formula  system  theory  remark  ¹⁷O quadrupole coupling C_Q (eQV_zz/h) [MHz]
amorphous indium gallium zinc oxide with an atomic ratio of In:Ga:Zn = 2:1:2  O atom (bonded to 3 Zn; 2.90 Å from the defect) at interstitial H (charge -1; as a hydroxyl; nearest metals Ga at 2.4 Å, Zn at 2.4 Å, Zn at 2.6 Å, Zn at 2.7 Å and Zn at 2.9 Å)  LAK on r²SCAN geometries  such values missed their lab check; a learned potential made the glass; metals trap two of the electrons, and in HSE06 such forms are almost never as stable as charge +1; includes a lasting rearrangement of the glass  3.65